crystal, symmetry, method, result
CrSc₂₂GdTe₁₂Se₂₄(101) surface, "Pm, monoclinic", r2SCAN+rVV10, surface energy 0.58 J/m2
In₁₆Se₇S₁₆F, "Pm, monoclinic", HSEsol, net magnetic moment 0.00 μB/atom